Simulation summary

Compound, Symmetry, System, Functional, Remark, Result
Rb2O2H2SeCl4, Cmc21, electrons, r2SCAN + spin-orbit coupling, -, Seebeck coefficient at 300 K (doping 1e+18 per cm³) -632 μV/K; Seebeck coefficient at 300 K (doping 1e+19 per cm³) -434 μV/K; Seebeck coefficient at 300 K (doping 1e+20 per cm³) -242 μV/K; Seebeck coefficient at 300 K (doping 1e+21 per cm³) -83 μV/K
KMgPO4·H2O, Pmn21, holes, r2SCAN + spin-orbit coupling, "The holes are so heavy that they may hop rather than move in bands, which the calculation assumes", Seebeck coefficient at 300 K (doping 1e+18 per cm³) 866 μV/K; Seebeck coefficient at 300 K (doping 1e+19 per cm³) 668 μV/K; Seebeck coefficient at 300 K (doping 1e+20 per cm³) 469 μV/K; Seebeck coefficient at 300 K (doping 1e+21 per cm³) 272 μV/K
ZrW2O8, P-3m1, holes, r2SCAN + spin-orbit coupling, -, Seebeck coefficient at 300 K (doping 1e+18 per cm³) 787 μV/K; Seebeck coefficient at 300 K (doping 1e+19 per cm³) 588 μV/K; Seebeck coefficient at 300 K (doping 1e+20 per cm³) 390 μV/K; Seebeck coefficient at 300 K (doping 1e+21 per cm³) 196 μV/K
Cu2InGaO4, P-3m1, electrons, r2SCAN + spin-orbit coupling, "The undoped crystal's own electrons and holes change the coefficient by 10 μV/K or more up to 10¹⁹ per cm³ at 900 K, and the second set's often at heavier doping and lower temperature too. Those values hang on the gap, and on giving electrons and holes the same relaxation time. r2SCAN usually makes a gap too narrow. HSE06 gives these bands a gap of 1.86 eV", Seebeck coefficient at 300 K (doping 1e+18 per cm³) -401 μV/K; Seebeck coefficient at 300 K (doping 1e+19 per cm³) -210 μV/K; Seebeck coefficient at 300 K (doping 1e+20 per cm³) -67 μV/K
Sr2CaP2, Cmc21, electrons, r2SCAN + spin-orbit coupling, -, Seebeck coefficient at 300 K (doping 1e+18 per cm³) -409 μV/K; Seebeck coefficient at 300 K (doping 1e+19 per cm³) -218 μV/K; Seebeck coefficient at 300 K (doping 1e+20 per cm³) -74 μV/K; Seebeck coefficient at 300 K (doping 1e+21 per cm³) -46 μV/K
NbS2Br2, P-1, electrons, r2SCAN + spin-orbit coupling, -, Seebeck coefficient at 300 K (doping 1e+18 per cm³) -608 μV/K; Seebeck coefficient at 300 K (doping 1e+19 per cm³) -410 μV/K; Seebeck coefficient at 300 K (doping 1e+20 per cm³) -215 μV/K; Seebeck coefficient at 300 K (doping 1e+21 per cm³) -53 μV/K
Na2PtO2, Immm, electrons, HSE06 + spin-orbit coupling, -, Seebeck coefficient at 300 K (doping 1e+18 per cm³) -613 μV/K; Seebeck coefficient at 300 K (doping 1e+19 per cm³) -416 μV/K; Seebeck coefficient at 300 K (doping 1e+20 per cm³) -224 μV/K; Seebeck coefficient at 300 K (doping 1e+21 per cm³) -62 μV/K
BaSiN2, Cmce, holes, HSE06 + spin-orbit coupling, -, Seebeck coefficient at 300 K (doping 1e+18 per cm³) 528 μV/K; Seebeck coefficient at 300 K (doping 1e+19 per cm³) 334 μV/K; Seebeck coefficient at 300 K (doping 1e+20 per cm³) 171 μV/K; Seebeck coefficient at 300 K (doping 1e+21 per cm³) 82 μV/K
InP5, Pmc21, holes, r2SCAN + spin-orbit coupling, "The undoped crystal's own electrons and holes change the coefficient by 10 μV/K or more up to 10¹⁸ per cm³ at 600 K and up to 10¹⁹ at 900 K, and the second set's often at heavier doping and lower temperature too. Those values hang on the gap, and on giving electrons and holes the same relaxation time. r2SCAN usually makes a gap too narrow. HSE06 gives these bands a gap of 0.90 eV", Seebeck coefficient at 300 K (doping 1e+18 per cm³) 537 μV/K; Seebeck coefficient at 300 K (doping 1e+19 per cm³) 340 μV/K; Seebeck coefficient at 300 K (doping 1e+20 per cm³) 151 μV/K; Seebeck coefficient at 300 K (doping 1e+21 per cm³) 65 μV/K
C10H26O6P2Sn, P-1, holes, HSE06 + spin-orbit coupling, "The holes are so heavy that they may hop rather than move in bands, which the calculation assumes", Seebeck coefficient at 300 K (doping 1e+18 per cm³) 673 μV/K; Seebeck coefficient at 300 K (doping 1e+19 per cm³) 475 μV/K; Seebeck coefficient at 300 K (doping 1e+20 per cm³) 278 μV/K; Seebeck coefficient at 300 K (doping 1e+21 per cm³) 100 μV/K
MgGeSe2, P-3m1, holes, r2SCAN + spin-orbit coupling, "The undoped crystal's own electrons and holes change the coefficient by 10 μV/K or more up to 10¹⁸ per cm³ at 900 K, and the second set's often at heavier doping and lower temperature too. Those values hang on the gap, and on giving electrons and holes the same relaxation time. r2SCAN usually makes a gap too narrow. HSE06 gives these bands a gap of 1.33 eV", Seebeck coefficient at 300 K (doping 1e+18 per cm³) 555 μV/K; Seebeck coefficient at 300 K (doping 1e+19 per cm³) 358 μV/K; Seebeck coefficient at 300 K (doping 1e+20 per cm³) 177 μV/K; Seebeck coefficient at 300 K (doping 1e+21 per cm³) 42 μV/K
Rb2KInF6, P21/c, electrons, HSE06 + spin-orbit coupling, -, Seebeck coefficient at 300 K (doping 1e+18 per cm³) -418 μV/K; Seebeck coefficient at 300 K (doping 1e+19 per cm³) -226 μV/K; Seebeck coefficient at 300 K (doping 1e+20 per cm³) -76 μV/K
Sr2CrN3, P-1, holes, r2SCAN + spin-orbit coupling, "The undoped crystal's own electrons and holes change the coefficient by 10 μV/K or more up to 10¹⁸ per cm³ at 600 K and up to 10¹⁹ at 900 K, and the second set's often at heavier doping and lower temperature too. Those values, of which some even have their sign reversed, hang on the gap, and on giving electrons and holes the same relaxation time. r2SCAN usually makes a gap too narrow. HSE06 gives these bands a gap of 1.94 eV", Seebeck coefficient at 300 K (doping 1e+18 per cm³) 734 μV/K; Seebeck coefficient at 300 K (doping 1e+19 per cm³) 536 μV/K; Seebeck coefficient at 300 K (doping 1e+20 per cm³) 338 μV/K; Seebeck coefficient at 300 K (doping 1e+21 per cm³) 142 μV/K
D024 TiPt3, P63/mmc, holes, r2SCAN + spin-orbit coupling, "The undoped crystal's own electrons and holes change the coefficient by 10 μV/K or more up to 10²¹ per cm³ at 300 K, up to 10²¹ at 600 K and up to 10²¹ at 900 K, and the second set's often at heavier doping and lower temperature too. Those values, of which some even have their sign reversed, hang on the overlap, and on giving electrons and holes the same relaxation time. HSE06 gives these bands no gap", Seebeck coefficient at 300 K (doping 1e+18 per cm³) -8 μV/K; Seebeck coefficient at 300 K (doping 1e+19 per cm³) -7 μV/K; Seebeck coefficient at 300 K (doping 1e+20 per cm³) -1 μV/K; Seebeck coefficient at 300 K (doping 1e+21 per cm³) 64 μV/K
baddeleyite TiO2, -, electrons, HSE06 + spin-orbit coupling, -, Seebeck coefficient at 300 K (doping 1e+18 per cm³) -718 μV/K; Seebeck coefficient at 300 K (doping 1e+19 per cm³) -520 μV/K; Seebeck coefficient at 300 K (doping 1e+20 per cm³) -327 μV/K; Seebeck coefficient at 300 K (doping 1e+21 per cm³) -157 μV/K
TlInS2-III, -, electrons, r2SCAN + spin-orbit coupling, "The undoped crystal's own electrons and holes change the coefficient by 10 μV/K or more up to 10¹⁸ per cm³ at 600 K and up to 10¹⁹ at 900 K, and the second set's often at heavier doping and lower temperature too. Those values hang on the gap, and on giving electrons and holes the same relaxation time. r2SCAN usually makes a gap too narrow. HSE06 gives these bands a gap of 0.82 eV", Seebeck coefficient at 300 K (doping 1e+18 per cm³) -416 μV/K; Seebeck coefficient at 300 K (doping 1e+19 per cm³) -224 μV/K; Seebeck coefficient at 300 K (doping 1e+20 per cm³) -74 μV/K
Li3VO4·6H2O, R3, electrons, r2SCAN + spin-orbit coupling, "The electrons are so heavy that they may hop rather than move in bands, which the calculation assumes", Seebeck coefficient at 300 K (doping 1e+18 per cm³) -800 μV/K; Seebeck coefficient at 300 K (doping 1e+19 per cm³) -601 μV/K; Seebeck coefficient at 300 K (doping 1e+20 per cm³) -403 μV/K; Seebeck coefficient at 300 K (doping 1e+21 per cm³) -204 μV/K
YAlWO6, P-31c, holes, HSE06 + spin-orbit coupling, -, Seebeck coefficient at 300 K (doping 1e+18 per cm³) 743 μV/K; Seebeck coefficient at 300 K (doping 1e+19 per cm³) 545 μV/K; Seebeck coefficient at 300 K (doping 1e+20 per cm³) 347 μV/K; Seebeck coefficient at 300 K (doping 1e+21 per cm³) 154 μV/K
C6H3CsN2O6, P-1, holes, r2SCAN + spin-orbit coupling, "The holes are so heavy that they may hop rather than move in bands, which the calculation assumes", Seebeck coefficient at 300 K (doping 1e+18 per cm³) 681 μV/K; Seebeck coefficient at 300 K (doping 1e+19 per cm³) 483 μV/K; Seebeck coefficient at 300 K (doping 1e+20 per cm³) 286 μV/K; Seebeck coefficient at 300 K (doping 1e+21 per cm³) 97 μV/K
titanite-type CaGe2O5, C2/c, electrons, HSE06 + spin-orbit coupling, -, Seebeck coefficient at 300 K (doping 1e+18 per cm³) -360 μV/K; Seebeck coefficient at 300 K (doping 1e+19 per cm³) -174 μV/K; Seebeck coefficient at 300 K (doping 1e+20 per cm³) -50 μV/K
Sb2S3, P21/m, holes, r2SCAN + spin-orbit coupling, "The undoped crystal's own electrons and holes change the coefficient by 10 μV/K or more up to 10¹⁸ per cm³ at 900 K, and the second set's often at heavier doping and lower temperature too. Those values hang on the gap, and on giving electrons and holes the same relaxation time. r2SCAN usually makes a gap too narrow. HSE06 gives these bands a gap of 1.41 eV", Seebeck coefficient at 300 K (doping 1e+18 per cm³) 514 μV/K; Seebeck coefficient at 300 K (doping 1e+19 per cm³) 318 μV/K; Seebeck coefficient at 300 K (doping 1e+20 per cm³) 143 μV/K; Seebeck coefficient at 300 K (doping 1e+21 per cm³) 53 μV/K
wurtzite-derived Mg2SbN3, -, electrons, HSE06 + spin-orbit coupling, -, Seebeck coefficient at 300 K (doping 1e+18 per cm³) -313 μV/K; Seebeck coefficient at 300 K (doping 1e+19 per cm³) -136 μV/K; Seebeck coefficient at 300 K (doping 1e+20 per cm³) -37 μV/K
PbReO4Cl, Pmn21, holes, r2SCAN + spin-orbit coupling, -, Seebeck coefficient at 300 K (doping 1e+18 per cm³) 665 μV/K; Seebeck coefficient at 300 K (doping 1e+19 per cm³) 467 μV/K; Seebeck coefficient at 300 K (doping 1e+20 per cm³) 272 μV/K; Seebeck coefficient at 300 K (doping 1e+21 per cm³) 100 μV/K
Ba3MoO6, R-3, electrons, r2SCAN + spin-orbit coupling, -, Seebeck coefficient at 300 K (doping 1e+18 per cm³) -629 μV/K; Seebeck coefficient at 300 K (doping 1e+19 per cm³) -431 μV/K; Seebeck coefficient at 300 K (doping 1e+20 per cm³) -238 μV/K; Seebeck coefficient at 300 K (doping 1e+21 per cm³) -70 μV/K
Bi2MgSnO6, R3, electrons, HSE06 + spin-orbit coupling, -, Seebeck coefficient at 300 K (doping 1e+18 per cm³) -564 μV/K; Seebeck coefficient at 300 K (doping 1e+19 per cm³) -367 μV/K; Seebeck coefficient at 300 K (doping 1e+20 per cm³) -183 μV/K; Seebeck coefficient at 300 K (doping 1e+21 per cm³) -54 μV/K
rhombohedral BaCeO3, R-3c, holes, r2SCAN + spin-orbit coupling, -, Seebeck coefficient at 300 K (doping 1e+18 per cm³) 531 μV/K; Seebeck coefficient at 300 K (doping 1e+19 per cm³) 336 μV/K; Seebeck coefficient at 300 K (doping 1e+20 per cm³) 170 μV/K; Seebeck coefficient at 300 K (doping 1e+21 per cm³) 89 μV/K
Ca2ZrO4, Pbam, electrons, r2SCAN + spin-orbit coupling, -, Seebeck coefficient at 300 K (doping 1e+18 per cm³) -513 μV/K; Seebeck coefficient at 300 K (doping 1e+19 per cm³) -317 μV/K; Seebeck coefficient at 300 K (doping 1e+20 per cm³) -143 μV/K; Seebeck coefficient at 300 K (doping 1e+21 per cm³) -51 μV/K
SrTa2O6, P4/mmm, electrons, HSE06 + spin-orbit coupling, -, Seebeck coefficient at 300 K (doping 1e+18 per cm³) -465 μV/K; Seebeck coefficient at 300 K (doping 1e+19 per cm³) -271 μV/K; Seebeck coefficient at 300 K (doping 1e+20 per cm³) -103 μV/K; Seebeck coefficient at 300 K (doping 1e+21 per cm³) -22 μV/K
K2Pt, Fm-3m, electrons, r2SCAN + spin-orbit coupling, "The undoped crystal's own electrons and holes change the coefficient by 10 μV/K or more up to 10¹⁸ per cm³ at 900 K, and the second set's often at heavier doping and lower temperature too. Those values hang on the gap, and on giving electrons and holes the same relaxation time. HSE06 gives these bands a gap of 1.79 eV", Seebeck coefficient at 300 K (doping 1e+18 per cm³) -526 μV/K; Seebeck coefficient at 300 K (doping 1e+19 per cm³) -329 μV/K; Seebeck coefficient at 300 K (doping 1e+20 per cm³) -149 μV/K; Seebeck coefficient at 300 K (doping 1e+21 per cm³) -42 μV/K
CsAu(NH3), C2/c, electrons, r2SCAN + spin-orbit coupling, "The undoped crystal's own electrons and holes change the coefficient by 10 μV/K or more up to 10¹⁸ per cm³ at 900 K, and the second set's often at heavier doping and lower temperature too. Those values hang on the gap, and on giving electrons and holes the same relaxation time. r2SCAN usually makes a gap too narrow. HSE06 gives these bands a gap of 1.08 eV", Seebeck coefficient at 300 K (doping 1e+18 per cm³) -530 μV/K; Seebeck coefficient at 300 K (doping 1e+19 per cm³) -335 μV/K; Seebeck coefficient at 300 K (doping 1e+20 per cm³) -162 μV/K; Seebeck coefficient at 300 K (doping 1e+21 per cm³) -33 μV/K
MgGeSb2, I-42d, holes, HSE06 + spin-orbit coupling, -, Seebeck coefficient at 300 K (doping 1e+18 per cm³) 326 μV/K; Seebeck coefficient at 300 K (doping 1e+19 per cm³) 169 μV/K; Seebeck coefficient at 300 K (doping 1e+20 per cm³) 82 μV/K; Seebeck coefficient at 300 K (doping 1e+21 per cm³) 24 μV/K
TeO3, C2/m, electrons, r2SCAN + spin-orbit coupling, -, Seebeck coefficient at 300 K (doping 1e+18 per cm³) -396 μV/K; Seebeck coefficient at 300 K (doping 1e+19 per cm³) -206 μV/K; Seebeck coefficient at 300 K (doping 1e+20 per cm³) -66 μV/K